[MS0] Y2LuAlO (P4/mmm): electronic density of states near the Fermi level (within about 0.2 eV) = 0.602 states/eV per atom
[SCAN+rVV10] RuIr2 (P-3m1): electronic density of states near the Fermi level (within about 0.2 eV) = 0.799 states/eV per atom, average band velocity magnitude at E_F = 7.115 10⁵ m/s
[MS-PBEl] ScCuIn (F-43m): electronic density of states near the Fermi level (within about 0.2 eV) = 1.060 states/eV per atom, average band velocity magnitude at E_F = 2.954 10⁵ m/s
[HSE06] CoNi₂Al₃ (P-3m1): electronic density of states near the Fermi level (within about 0.2 eV) = 0.493 states/eV per atom
[PBEsol] Co₃Si (P6₃/mmc), uniaxial strain ε = +1.2% along [0001]: electronic density of states near the Fermi level (within about 0.2 eV) = 1.121 states/eV per atom, strain energy = 1.993 meV/atom, σ_uniaxial (tensile > 0) = 5.258 GPa
[r2SCAN+rVV10] Zr₂AuZn (Pmm2): electronic density of states near the Fermi level (within about 0.2 eV) = 0.915 states/eV per atom, average band velocity magnitude at E_F = 2.889 10⁵ m/s
[HSE06] Ni₅SnSb (P4/mmm), fixed Pt₅SnSb cell: electronic density of states near the Fermi level (within about 0.2 eV) = 0.502 states/eV per atom
[rVV10] SnSeTe (P-3m1), +3% (0001) biaxial strain (remark: doubtful): electronic density of states near the Fermi level (within about 0.2 eV) = 0.724 states/eV per atom, strain energy = 6.284 meV/atom
[MS-PBEl] BaIrRhO6 (P312): electronic density of states near the Fermi level (within about 0.2 eV) = 0.490 states/eV per atom
[r2SCAN+SOC] Ta₂NbWRu₂ (Cmmm): electronic density of states near the Fermi level (within about 0.2 eV) = 0.641 states/eV per atom
[LDA] Zr₂SnSe₃Te₃ (P3m1) (remark: doubtful): electronic density of states near the Fermi level (within about 0.2 eV) = 0.272 states/eV per atom
[AM05+SOC] cubic Heusler Mn₃Ga: electronic density of states near the Fermi level (within about 0.2 eV) = 1.122 states/eV per atom, highest spin moment of any atom = 2.508 μB, magnitude of the largest atomic orbital magnetic moment = 0.034 μB [expt.: Mn3Ga (D0_22, I4/mmm): ordered moment = 3.29 μB (for Mn, 2b site, total magnitude, tilted 21 deg from c-axis, neutron diffraction)]
[r2SCAN+rVV10+SOC] YAuIn (P-62m), fixed YPdIn cell (remark: doubtful): electronic density of states near the Fermi level (within about 0.2 eV) = 0.276 states/eV per atom
[LAK] ScAgPtZn (F-43m): electronic density of states near the Fermi level (within about 0.2 eV) = 0.503 states/eV per atom, average band velocity magnitude at E_F = 6.513 10⁵ m/s
[PBEsol] Sr₂IrPtN₂ (Pmmm): electronic density of states near the Fermi level (within about 0.2 eV) = 0.288 states/eV per atom, polycrystalline shear modulus in the Voigt-Reuss-Hill approximation = 54.77 GPa, Hill-averaged Young's modulus = 141.9 GPa, direction-averaged Drude plasma frequency = 5.132 eV, (ρλ)_avg over directions = 15.20 10⁻¹⁶ Ω m², Poisson's ratio (Voigt–Reuss–Hill average) = 0.296
[HSE06] BaAu₂Ga₂ (I4/mmm), uniaxial strain ε = +2.25% along [001]: electronic density of states near the Fermi level (within about 0.2 eV) = 0.465 states/eV per atom, strain energy = 1.162 meV/atom, σ_uniaxial (tensile > 0) = 0.755 GPa